Simulation summary

Calculations on SrAu₂ZnGa intermetallic (space group I4̄m2) with PBEsol (remark: without LO-TO splitting) yield a highest optical phonon frequency at Γ of 167 cm-1.